Calculated properties

- Sc2ZrO(10-10) surface [P63/mmc], 10.9-Å-thick slab: vdW-DF3-opt1 (remark: doubtful: it includes the strain energy of another functional's geometry) surface energy 1.80 J/m2
- Cd2HgTe3(010) surface [Cc], 20.7-Å-thick slab: DFT-HSE06 computed band gap 1.36 eV
- Ag3Bi3ZrS8 [R-3m], neutral Ag-on-S antisite (5-fold site), 30-atom cell, from the pure elements: DFT-HSE06 (remark: doubtful: it includes the strain energy of another functional's geometry) formation energy 2.58 eV
- Cr3N2(0001) surface [R-3c], 4.7-Å-thick slab: DFT-r2SCAN mean distance to the nearest neighbour 1.827 Å, distance between the film's outermost nuclei 4.227 Å, shortest distance between two atoms 1.805 Å
- HfPdSi2 [Pmc21]: EV93 density of states within about 0.2 eV of the Fermi level 0.487 states/eV per atom
- Sr5MgIn4, (110) slab, ~9 Å thick, outermost In replaced by Al: DFT-PBEsol density of states within about 0.2 eV of the Fermi level 0.841 states/eV per atom
- Rb2TlBr3(001) surface [Immm], 7.2-Å-thick slab: DFT-HSE06 computed smallest direct gap 4.395 eV
- wakefieldite (yttrium vanadate), Ge_V, sublattice concentration 1/6: DFT-HSE06 (remark: doubtful: it includes the strain energy of another functional's geometry) substitution energy 5.90 eV
- NbRhAl2, (110) slab, approximately 8 Å thick, indexed in the ordered unit cell, with Co on the outermost Al sites: DFT-HSE06 magnetic moment 0.33 μB/atom
- Y3PtAl3Ge2 [P-62m]: DFT-PBEsol bulk modulus 100 GPa
- La3Cu8Zn [P3m1], neutral La vacancy (next to 12 Cu and 4 La), 36-atom cell, from the pure elements: DFT-r2SCAN formation energy 0.55 eV
- Sc6Pd4CuAg [I4/mmm]: TM (remark: doubtful: it includes the strain energy of another functional's geometry) formation energy -0.61 eV/atom
- HgGa2Po4 [I-42m], (101) surface, 11.0 Å film: DFT-PBEsol electron affinity 4.13 eV
- Ba2Sn2S5O [I4/mmm]: DFT-PBEsol (remark: doubtful) density of states within about 0.4 eV of the Fermi level 0.384 states/eV per atom
- Ti2MnRh2AuGa2 [P-4m2]: PET-OMat-S (machine-learned potential) volume 14.5 Å³/atom
- WAlO4 [C2/m], Zr_Al, sublattice concentration 1/6: DFT-r2SCAN lattice constant a 9.182 Å, lattice constant c 4.577 Å, mean distance from the doped site to its 6 nearest neighbours 2.073 Å